Calculated properties

TiCoGe (space group Pnma); PET-OMat-S (machine-learned potential); volume: 14 Å³ per atom
TlGeSbBr6 (space group P312), (11-20) surface plane, 10.7 Å thick; N12 (remark: doubtful: the cells may differ in a second way, such as a distortion that only some of them made, so their differences needn't come from the stated change); calculated band gap: 2.3 eV
ScHfN2 (space group P4/mmm), Ti substituting for Hf, 1 in 8; PBEsol; substitution energy: 0.3 eV
Mg8Bi (space group I4/mmm), (100) surface plane, 19.4 Å thick; HSE06; calculated band gap: 0.0 eV